AsTe (P6_3/mmc), relaxed from the NiAs structure type | PET-OMAD-S (machine-learned potential) | E_f: 0.17 eV per atom